Simulation summary

Q: What does DFT-r2SCAN give for HfNiP (space group P6_3/mmc, no. 194)?
A: The volume is 14.3 Å3/atom.

Task: estimate the DFT-r2SCAN result for TlBi2ScO6 (space group R3, no. 146).
Answer: volume 14.7 Å3/atom

Task: estimate the DFT-r2SCAN result for ordered Ba0.375Sr0.125Ca0.5 (space group Pmn2_1, no. 31).
Answer: volume 52.7 Å3/atom

Task: estimate the DFT-r2SCAN result for K2BaThO4 (space group P2/m, no. 10).
Answer: volume 19.6 Å3/atom

Task: estimate the r²SCAN+rVV10 result for Ra3SrTe4 (space group Cmmm, no. 65).
Answer: volume 44.5 Å3/atom

Q: What does DFT-r2SCAN give for Ba2Ru2As2N (space group C2/m)?
A: The volume is 21.9 Å3/atom.

Q: What does r²SCAN+rVV10 give for Cs4USe4 (space group I-42m)?
A: The volume is 43.8 Å3/atom.

Task: estimate the DFT-r2SCAN result for TiWC (space group P2_1/c, no. 14).
Answer: volume 12.5 Å3/atom

Task: estimate the DFT-r2SCAN result for Ba2Pd4AuSn3 (space group P-4m2, no. 115).
Answer: volume 24.1 Å3/atom

Q: What does r²SCAN+rVV10 give for HgBiSb (space group C2/m, no. 12)?
A: The volume is 30.3 Å3/atom.

Q: What does DFT-r2SCAN give for HfMnP (space group P-62m, no. 189)?
A: The volume is 14.4 Å3/atom.

Q: What does DFT-r2SCAN give for Rb3Pa2UN6 (space group C2/m, no. 12)?
A: The volume is 18.7 Å3/atom.

Task: estimate the DFT-r2SCAN result for V2WPd (space group Cmmm, no. 65).
Answer: volume 14.5 Å3/atom

Q: What does DFT-r2SCAN give for AmTa3O9 (space group P2_1/m, no. 11)?
A: The volume is 12.8 Å3/atom.

Q: What does DFT-r2SCAN give for Na2TlInO4 (space group P2/m, no. 10)?
A: The volume is 12.9 Å3/atom.

Q: What does DFT-r2SCAN give for LiBaPu2N4 (space group Cmcm, no. 63)?
A: The volume is 14.9 Å3/atom.